Simulation summary

ZrO2 (space group Pca21), Li on Zr's site, in the growth that favours it most, with chemical potentials relative to the elements of -2.74 eV for Li and -8.99 eV for Zr
functional: r2SCAN with HSE06 band edges
remark: not checked against measurements
formation energy with Fermi level at valence band top (charge +2): 2.52 eV

α-tin(II) oxide (space group P4/nmm), Ce substitutional on Sn (Ce_Sn), in the growth that favours it most, with chemical potentials relative to the elements of -5.46 eV for Ce and 0 eV for Sn
functional: r2SCAN+rVV10 with HSE06 band edges
remark: an unsure finite-size correction; not checked against measurements
formation energy with Fermi level at valence band top (charge +2): 2.17 eV
formation energy with Fermi level at valence band top (charge +1): 1.65 eV
formation energy with Fermi level in mid gap: 1.79 eV

Si2CN4 (silicon carbodiimide nitride) (space group Aea2), Pd in an interstitial position (Pd_i), in the growth that favours it most, with chemical potentials relative to the elements of 0 eV for Pd
functional: r2SCAN with HSE06 band edges
remark: a lower state may be missing; not checked against measurements
formation energy with Fermi level at valence band top (charge +1): 0.19 eV
formation energy with Fermi level at valence band top (charge 0): 2.49 eV
formation energy with Fermi level at valence band top (charge -1): 6.51 eV
formation energy with Fermi level at valence band top (charge -2): 10.55 eV
formation energy with Fermi level in mid gap: 2.49 eV

ordered Mg0.125Zn0.875Se (space group F-43m), Pt in an interstitial position (Pt_i), an ordered alloy, in the growth that favours it most, with chemical potentials relative to the elements of -0.18 eV for Pt
functional: r2SCAN with HSE06 band edges
remark: a lower state may be missing; an unsure finite-size correction; not checked against measurements
formation energy with Fermi level at valence band top (charge +3): 1.90 eV

Al7BN8 (space group Cm), Gd substitutional on Al (Gd_Al), an ordered alloy, on the 4b site with 4 N neighbours at a mean 1.90 Å, in the growth that favours it most, with chemical potentials relative to the elements of -1.4 eV for Gd and -0.98 eV for Al
functional: r2SCAN with HSE06 band edges
remark: the host itself is unstable; the chemical potentials are unsure; not converged with the cell's size; an unsure finite-size correction; the guest's 4f shell is frozen; not checked against measurements
formation energy with Fermi level at valence band top (charge -4): 22.54 eV

wurtzite CdS (space group P63mc), K on Cd's site, with chemical potentials relative to the elements of 0 eV for K and 0 eV for Cd
functional: r2SCAN+rVV10 with HSE06 band edges
remark: not converged with the cell's size; not checked against measurements
formation energy with Fermi level at valence band top (charge +1): 0.96 eV
formation energy with Fermi level at valence band top (charge -1): 1.82 eV
formation energy with Fermi level in mid gap: 0.71 eV

Bi3SbTe6 (space group R-3m), B on Te's site, an ordered alloy, on the 3a site with 6 Bi neighbours at a mean 3.26 Å, with the pure elements as reservoirs
functional: HSE06
remark: not checked against measurements
formation energy with Fermi level at valence band top (charge +1): 3.60 eV
formation energy with Fermi level at valence band top (charge -3): 5.23 eV

InAl7N8 (space group Cm), interstitial Pd, an ordered alloy, with chemical potentials relative to the elements of -1.53 eV for Pd
functional: r2SCAN with HSE06 band edges
remark: a lower state may be missing; an unsure finite-size correction; not checked against measurements
formation energy with Fermi level at valence band top (charge +4): 3.58 eV
formation energy with Fermi level at valence band top (charge +3): 3.60 eV
formation energy with Fermi level at valence band top (charge +2): 4.05 eV

cubic lanthanum sesquioxide (space group Ia-3), Pt in an interstitial position (Pt_i), in the growth that favours it most, with chemical potentials relative to the elements of 0 eV for Pt
functional: r2SCAN with HSE06 band edges
remark: a lower state may be missing; not checked against measurements
formation energy with Fermi level at valence band top (charge +3): -2.92 eV
formation energy with Fermi level at valence band top (charge +2): -1.67 eV
formation energy with Fermi level at valence band top (charge +1): 0.94 eV
formation energy with Fermi level at valence band top (charge 0): 2.46 eV
formation energy with Fermi level at valence band top (charge -1): 6.83 eV
formation energy with Fermi level in mid gap: 2.46 eV

ordered GeSe0.75S0.25 (space group P-1), O substitutional on S (O_S), an ordered alloy, in the growth that favours it most, with chemical potentials relative to the elements of -2.85 eV for O and -0.6 eV for S
functional: r2SCAN+rVV10 with HSE06 band edges
remark: not checked against measurements
formation energy with Fermi level at valence band top (charge 0): 1.14 eV
formation energy with Fermi level in mid gap: 1.14 eV

cubic gallium monophosphide, Cd substitutional on Ga (Cd_Ga), in the growth that favours it most, with chemical potentials relative to the elements of -0.07 eV for Cd and -0.78 eV for Ga
functional: r2SCAN with HSE06 band edges
remark: not checked against measurements
formation energy with Fermi level at valence band top (charge 0): 1.28 eV
formation energy with Fermi level at valence band top (charge -1): 1.46 eV
formation energy with Fermi level in mid gap: 0.33 eV

rhombohedral perovskite lanthanum aluminium oxide, Sr substitutional on La (Sr_La), in the growth that favours it most, with chemical potentials relative to the elements of -4.93 eV for Sr and -7.76 eV for La
functional: r2SCAN with HSE06 band edges
remark: not checked against measurements
formation energy with Fermi level at valence band top (charge +1): 1.35 eV
formation energy with Fermi level at valence band top (charge -1): 1.76 eV
formation energy with Fermi level in mid gap: -0.90 eV

ordered In0.25Al0.75P (space group P-43m), Ir substitutional on Al (Ir_Al), an ordered alloy, in the growth that favours it most, with chemical potentials relative to the elements of -1.21 eV for Ir and -0.86 eV for Al
functional: r2SCAN with HSE06 band edges
remark: not checked against measurements
formation energy with Fermi level at valence band top (charge +3): 2.20 eV
formation energy with Fermi level at valence band top (charge +2): 1.60 eV
formation energy with Fermi level at valence band top (charge +1): 1.98 eV
formation energy with Fermi level at valence band top (charge 0): 2.93 eV
formation energy with Fermi level at valence band top (charge -1): 4.60 eV
formation energy with Fermi level at valence band top (charge -2): 6.82 eV

Al4Sb3As (space group P-43m), Cu on Al's site, an ordered alloy, in the growth that favours it most, with chemical potentials relative to the elements of -0.11 eV for Cu and -0.48 eV for Al
functional: r2SCAN+rVV10 with HSE06 band edges
remark: not checked against measurements
formation energy with Fermi level at valence band top (charge 0): 1.66 eV
formation energy with Fermi level at valence band top (charge -2): 3.11 eV

GaAl3P4 (space group P-43m), Sb on Ga's site, an ordered alloy, in the growth that favours it most, with chemical potentials relative to the elements of 0 eV for Sb and -1.05 eV for Ga
functional: r2SCAN with HSE06 band edges
remark: not checked against measurements
formation energy with Fermi level at valence band top (charge +2): -0.65 eV
formation energy with Fermi level at valence band top (charge +1): 0.44 eV
formation energy with Fermi level at valence band top (charge 0): 2.00 eV
formation energy with Fermi level at valence band top (charge -1): 4.38 eV
formation energy with Fermi level at valence band top (charge -2): 6.94 eV
formation energy with Fermi level in mid gap: 1.59 eV

ordered Ga0.75Al0.25P (space group P-43m), Na substitutional on Ga (Na_Ga), an ordered alloy, in the growth that favours it most, with chemical potentials relative to the elements of -0.71 eV for Na and -0.74 eV for Ga
functional: r2SCAN with HSE06 band edges
remark: not checked against measurements
formation energy with Fermi level at valence band top (charge 0): 3.35 eV
formation energy with Fermi level at valence band top (charge -2): 4.72 eV
formation energy with Fermi level in mid gap: 2.43 eV

GaAlSb2 (space group P-4m2), Pt on Ga's site, an ordered alloy, in the growth that favours it most, with chemical potentials relative to the elements of -1.91 eV for Pt and -0.41 eV for Ga
functional: r2SCAN+rVV10 with HSE06 band edges
remark: a lower state may be missing; not checked against measurements
formation energy with Fermi level at valence band top (charge 0): 2.99 eV
formation energy with Fermi level in mid gap: 2.99 eV

3R-MoS2 (space group R3m), Au on Mo's site, in the growth that favours it most, with chemical potentials relative to the elements of -0.18 eV for Au and -2.97 eV for Mo
functional: r2SCAN+rVV10 with HSE06 band edges
remark: the defect may not keep this charge in a larger cell; not checked against measurements
formation energy with Fermi level at valence band top (charge +3): 5.17 eV
formation energy with Fermi level at valence band top (charge +2): 4.43 eV

polar orthorhombic hafnium(IV) oxide (space group Pca21), N substitutional on O (N_O), on the 4a site with 3 Hf + 1 O neighbours at a mean 2.21 Å, with the pure elements as reservoirs
functional: HSE06
remark: not checked against measurements
formation energy with Fermi level at valence band top (charge +3): 0.29 eV

ordered Mg0.5Zn0.5Se (space group P-4m2), N substitutional on Se (N_Se), an ordered alloy, in the growth that favours it most, with chemical potentials relative to the elements of -1.03 eV for N and -1.66 eV for Se
functional: r2SCAN+rVV10 with HSE06 band edges + a polaron self-interaction correction
remark: not checked against measurements
formation energy with Fermi level at valence band top (charge 0): 2.71 eV

c-boron nitride, Ag substitutional on B (Ag_B), in the growth that favours it most, with chemical potentials relative to the elements of 0 eV for Ag and -1.6 eV for B
functional: r2SCAN with HSE06 band edges + a polaron self-interaction correction
remark: not converged with the cell's size; not checked against measurements
formation energy with Fermi level at valence band top (charge -1): 14.85 eV

Dy2O3 (dysprosium sesquioxide) (space group Ia-3), Re substitutional on Dy (Re_Dy), on the 8a site with 6 O neighbours at a mean 2.28 Å, in the growth that favours it most, with chemical potentials relative to the elements of 0 eV for Re and -5.42 eV for Dy
functional: r2SCAN with HSE06 band edges
remark: an unsure finite-size correction; the guest's 4f shell is frozen; not checked against measurements
formation energy with Fermi level at valence band top (charge +4): -7.04 eV

ordered Ga0.125Al0.875N (space group Cm), Pt substitutional on Ga (Pt_Ga), an ordered alloy, in the growth that favours it most, with chemical potentials relative to the elements of -1.36 eV for Pt and -0.27 eV for Ga
functional: r2SCAN with HSE06 band edges
remark: not checked against measurements
formation energy with Fermi level at valence band top (charge +2): 4.46 eV
formation energy with Fermi level at valence band top (charge +1): 5.24 eV
formation energy with Fermi level at valence band top (charge 0): 6.96 eV
formation energy with Fermi level at valence band top (charge -1): 9.94 eV
formation energy with Fermi level at valence band top (charge -2): 13.60 eV
formation energy with Fermi level in mid gap: 6.96 eV

ordered In0.5Al0.5P (space group P-4m2), Cd substitutional on Al (Cd_Al), in the growth that favours it most, with chemical potentials relative to the elements of -0.07 eV for Cd and -1.23 eV for Al
functional: r2SCAN with HSE06 band edges
remark: not checked against measurements
formation energy with Fermi level at valence band top (charge 0): 1.17 eV
formation energy with Fermi level at valence band top (charge -1): 1.27 eV
formation energy with Fermi level in mid gap: 0.14 eV

ordered Sc0.125Al0.875N (space group Cm), P in an interstitial position (P_i), an ordered alloy, in the growth that favours it most, with chemical potentials relative to the elements of -0.12 eV for P
functional: r2SCAN with HSE06 band edges
remark: a lower state may be missing; the host itself is unstable; the chemical potentials are unsure; not checked against measurements
formation energy with Fermi level at valence band top (charge +1): 3.56 eV
formation energy with Fermi level in mid gap: 5.91 eV

InAl3As4 (space group P-43m), Sr on Al's site, an ordered alloy, in the growth that favours it most, with chemical potentials relative to the elements of -2.57 eV for Sr and -1.15 eV for Al
functional: r2SCAN with HSE06 band edges
remark: not converged with the cell's size; not checked against measurements
formation energy with Fermi level at valence band top (charge -1): 3.23 eV
formation energy with Fermi level in mid gap: 2.15 eV

orthorhombic diantimony triselenide (space group Pnma), B substitutional on Se (B_Se), on the 4c site with 5 Sb neighbours at a mean 3.00 Å, in the growth that favours it most, with chemical potentials relative to the elements of -0.08 eV for B and -0.48 eV for Se
functional: r2SCAN+rVV10 with HSE06 band edges
remark: a lower state may be missing; an unsure finite-size correction; not checked against measurements
formation energy with Fermi level at valence band top (charge +5): -1.13 eV

ceria (ceric oxide), Fe in an interstitial position (Fe_i), with the pure elements as reservoirs
functional: HSE06
remark: a lower state may be missing; a hybrid suits this metal reservoir poorly; not checked against measurements
formation energy with Fermi level at valence band top (charge +1): -1.39 eV
formation energy with Fermi level at valence band top (charge 0): 1.64 eV

ordered AlSb0.5As0.5 (space group P-4m2), H substitutional on As (H_As), an ordered alloy, in the growth that favours it most, with chemical potentials relative to the elements of -0.71 eV for H and -1.22 eV for As
functional: r2SCAN+rVV10 with HSE06 band edges
remark: the defect may not keep this charge in a larger cell; an unsure finite-size correction; not checked against measurements
formation energy with Fermi level at valence band top (charge -3): 7.77 eV

zinc-blende gallium(III) antimonide (space group F-43m), Se substitutional on Sb (Se_Sb), in the growth that favours it most, with chemical potentials relative to the elements of -1.35 eV for Se and -0.42 eV for Sb
functional: r2SCAN+rVV10 with HSE06 band edges
remark: an unsure finite-size correction; not checked against measurements
formation energy with Fermi level at valence band top (charge +1): 0.39 eV
formation energy with Fermi level in mid gap: 0.82 eV

ordered ZnSe0.25S0.75 (space group P-43m), Sn substitutional on S (Sn_S), an ordered alloy, in the growth that favours it most, with chemical potentials relative to the elements of 0 eV for Sn and -1.97 eV for S
functional: r2SCAN with HSE06 band edges
remark: an unsure finite-size correction; not checked against measurements
formation energy with Fermi level at valence band top (charge +4): -0.35 eV
formation energy with Fermi level at valence band top (charge +3): 0.50 eV

ordered Mg0.75Cd0.25Te (space group P-43m), Mo substitutional on Cd (Mo_Cd), an ordered alloy, in the growth that favours it most, with chemical potentials relative to the elements of -0.03 eV for Mo and -0.54 eV for Cd
functional: r2SCAN+rVV10 with HSE06 band edges
remark: not checked against measurements
formation energy with Fermi level at valence band top (charge +2): 0.80 eV
formation energy with Fermi level at valence band top (charge +1): 1.47 eV
formation energy with Fermi level at valence band top (charge 0): 3.41 eV
formation energy with Fermi level at valence band top (charge -1): 4.95 eV
formation energy with Fermi level in mid gap: 2.85 eV